Computed values

At the r2SCAN meta-GGA level, Sr5In2Bi in I4/mcm, #140 shows a bulk modulus K of 25 GPa.
At the r2SCAN meta-GGA level, Cs2K3TlF6 in C2/m, #12 shows an average electron effective mass of 1.20 m₀.
At the r2SCAN meta-GGA level, MgHf2Co3 in P4/mmm shows a cell volume per atom of 15.4 Å3/atom.
According to r2SCAN+U, Mn2FeGaO6 in P1, #1 has a spontaneous magnetization of 0.34 T.